Computed values

H interstitial in 1:3:6 (In:Ga:Zn) amorphous In-Ga-Zn oxide, sample #6, 154 atoms / r²SCAN + transition-state theory (remark: a learned potential made the glass; not checked against measurements) / proton/deuteron diffusivity ratio (100 °C) 2.3 / proton/deuteron diffusivity ratio (200 °C) 1.8 / proton/deuteron diffusivity ratio (300 °C) 1.6 / proton/deuteron diffusivity ratio (400 °C) 1.5
interstitial H in amorphous In-Ga-Zn oxide (In:Ga:Zn = 3:1:2), 168-atom sample no. 5 / r²SCAN + transition-state theory (remark: a learned potential made the glass; not checked against measurements) / proton/deuteron diffusivity ratio (100 °C) 1.8 / proton/deuteron diffusivity ratio (200 °C) 1.7 / proton/deuteron diffusivity ratio (300 °C) 1.6 / proton/deuteron diffusivity ratio (400 °C) 1.6
interstitial H in amorphous In-Zn-O with an In/Zn atomic ratio of 1/2, sample #1, 156 atoms / r²SCAN + transition-state theory (remark: a learned potential made the glass; not checked against measurements) / proton/deuteron diffusivity ratio (100 °C) 2.0 / proton/deuteron diffusivity ratio (200 °C) 1.8 / proton/deuteron diffusivity ratio (300 °C) 1.6 / proton/deuteron diffusivity ratio (400 °C) 1.5
interstitial H in amorphous In-Ga-Zn oxide (In:Ga:Zn = 1:1:4), 156-atom sample no. 4 / r²SCAN + transition-state theory (remark: a learned potential made the glass; not checked against measurements) / proton/deuteron diffusivity ratio (100 °C) 3.2 / proton/deuteron diffusivity ratio (200 °C) 2.3 / proton/deuteron diffusivity ratio (300 °C) 1.9 / proton/deuteron diffusivity ratio (400 °C) 1.7
H interstitial in 1:3:2 (In:Ga:Zn) amorphous In-Ga-Zn oxide, sample #5, 168 atoms / r²SCAN + transition-state theory (remark: a learned potential made the glass; not checked against measurements) / proton/deuteron diffusivity ratio (100 °C) 1.8 / proton/deuteron diffusivity ratio (200 °C) 1.8 / proton/deuteron diffusivity ratio (300 °C) 1.8 / proton/deuteron diffusivity ratio (400 °C) 1.7
hydrogen interstitial (H_i) in a-InGaZnO$_{4}$ quenched at a rate of 270 K/ps, sample #5, 168 atoms / r²SCAN + transition-state theory (remark: a learned potential made the glass; not checked against measurements) / proton/deuteron diffusivity ratio (100 °C) 2.5 / proton/deuteron diffusivity ratio (200 °C) 1.9 / proton/deuteron diffusivity ratio (300 °C) 1.7 / proton/deuteron diffusivity ratio (400 °C) 1.5
interstitial H in amorphous In-Ga-O with an In/Ga atomic ratio of 1/2, sample #7, 180 atoms / r²SCAN + transition-state theory (remark: a learned potential made the glass; not checked against measurements) / proton/deuteron diffusivity ratio (100 °C) 2.8 / proton/deuteron diffusivity ratio (200 °C) 2.1 / proton/deuteron diffusivity ratio (300 °C) 1.8 / proton/deuteron diffusivity ratio (400 °C) 1.6
interstitial H in amorphous In-Zn-O with an In/Zn atomic ratio of 2/1, sample #6, 168 atoms / r²SCAN + transition-state theory (remark: a learned potential made the glass; not checked against measurements) / proton/deuteron diffusivity ratio (100 °C) 2.8 / proton/deuteron diffusivity ratio (200 °C) 2.1 / proton/deuteron diffusivity ratio (300 °C) 1.9 / proton/deuteron diffusivity ratio (400 °C) 1.7
H at an interstitial site in a-In$_{2}$O$_{3}$, sample #6, 180 atoms / r²SCAN + transition-state theory (remark: a learned potential made the glass; not checked against measurements) / proton/deuteron diffusivity ratio (100 °C) 2.7 / proton/deuteron diffusivity ratio (200 °C) 2.2 / proton/deuteron diffusivity ratio (300 °C) 1.9 / proton/deuteron diffusivity ratio (400 °C) 1.7
H interstitial in 4:2:3 (In:Ga:Zn) amorphous In-Ga-Zn oxide, sample #3, 168 atoms / r²SCAN + transition-state theory (remark: a learned potential made the glass; not checked against measurements) / proton/deuteron diffusivity ratio (100 °C) 3.4 / proton/deuteron diffusivity ratio (200 °C) 2.5 / proton/deuteron diffusivity ratio (300 °C) 2.1 / proton/deuteron diffusivity ratio (400 °C) 1.8
interstitial H in amorphous Ga-Zn-O with an Ga/Zn atomic ratio of 2/1, sample #1, 168 atoms / r²SCAN + transition-state theory (remark: a learned potential made the glass; not checked against measurements) / proton/deuteron diffusivity ratio (100 °C) 4.3 / proton/deuteron diffusivity ratio (200 °C) 2.9 / proton/deuteron diffusivity ratio (300 °C) 2.3 / proton/deuteron diffusivity ratio (400 °C) 2.0
H interstitial in 4:1:1 (In:Ga:Zn) amorphous In-Ga-Zn oxide, sample #4, 174 atoms / r²SCAN + transition-state theory (remark: a learned potential made the glass; not checked against measurements) / proton/deuteron diffusivity ratio (100 °C) 1.2 / proton/deuteron diffusivity ratio (200 °C) 1.2 / proton/deuteron diffusivity ratio (300 °C) 1.3 / proton/deuteron diffusivity ratio (400 °C) 1.3
H interstitial in 3:1:1 (In:Ga:Zn) amorphous In-Ga-Zn oxide, sample #7, 168 atoms / r²SCAN + transition-state theory (remark: a learned potential made the glass; not checked against measurements) / proton/deuteron diffusivity ratio (100 °C) 2.9 / proton/deuteron diffusivity ratio (200 °C) 2.3 / proton/deuteron diffusivity ratio (300 °C) 2.0 / proton/deuteron diffusivity ratio (400 °C) 1.8
interstitial H in amorphous In-Zn-O with an In/Zn atomic ratio of 1/1, sample #3, 162 atoms / r²SCAN + transition-state theory (remark: a learned potential made the glass; not checked against measurements) / proton/deuteron diffusivity ratio (100 °C) 2.7 / proton/deuteron diffusivity ratio (200 °C) 2.1 / proton/deuteron diffusivity ratio (300 °C) 1.8 / proton/deuteron diffusivity ratio (400 °C) 1.7
H interstitial in 5:1:6 (In:Ga:Zn) amorphous In-Ga-Zn oxide, sample #2, 162 atoms / r²SCAN + transition-state theory (remark: a learned potential made the glass; not checked against measurements) / proton/deuteron diffusivity ratio (100 °C) 2.2 / proton/deuteron diffusivity ratio (200 °C) 1.7 / proton/deuteron diffusivity ratio (300 °C) 1.5 / proton/deuteron diffusivity ratio (400 °C) 1.4
interstitial H in amorphous In-Ga-Zn oxide (In:Ga:Zn = 2:2:1), 168-atom sample no. 1 / r²SCAN + transition-state theory (remark: a learned potential made the glass; not checked against measurements) / proton/deuteron diffusivity ratio (100 °C) 1.8 / proton/deuteron diffusivity ratio (200 °C) 1.8 / proton/deuteron diffusivity ratio (300 °C) 1.8 / proton/deuteron diffusivity ratio (400 °C) 1.7
interstitial H in amorphous Ga-Zn-O with an Ga/Zn atomic ratio of 1/1, sample #5, 162 atoms / r²SCAN + transition-state theory (remark: a learned potential made the glass; not checked against measurements) / proton/deuteron diffusivity ratio (100 °C) 2.2 / proton/deuteron diffusivity ratio (200 °C) 1.9 / proton/deuteron diffusivity ratio (300 °C) 1.8 / proton/deuteron diffusivity ratio (400 °C) 1.7
interstitial H in amorphous In-Ga oxide (In:Ga = 1:5), 180-atom sample no. 7 / r²SCAN + transition-state theory (remark: a learned potential made the glass; not checked against measurements) / proton/deuteron diffusivity ratio (100 °C) 1.4 / proton/deuteron diffusivity ratio (200 °C) 1.5 / proton/deuteron diffusivity ratio (300 °C) 1.4 / proton/deuteron diffusivity ratio (400 °C) 1.4
interstitial H in amorphous In-Zn-O with an In/Zn atomic ratio of 1/5, sample #4, 150 atoms / r²SCAN + transition-state theory (remark: a learned potential made the glass; not checked against measurements) / proton/deuteron diffusivity ratio (100 °C) 2.0 / proton/deuteron diffusivity ratio (200 °C) 1.9 / proton/deuteron diffusivity ratio (300 °C) 1.7 / proton/deuteron diffusivity ratio (400 °C) 1.6